{"compound": "Pd32Ga3Te9", "space_group": "R3", "method": "r2SCAN", "magnetic moment per atom [μB per atom]": 0.0}
{"compound": "MnCu5", "space_group": "C2/m", "method": "r2SCAN", "magnetic moment per atom [μB per atom]": 0.7}
{"compound": "Ca5(PO4)3", "space_group": "P63/m", "method": "r2SCAN", "magnetic moment per atom [μB per atom]": 0.0}
{"compound": "Na2Al2(PO4)2(SO4)", "space_group": "Cc", "method": "r2SCAN+rVV10", "magnetic moment per atom [μB per atom]": 0.0}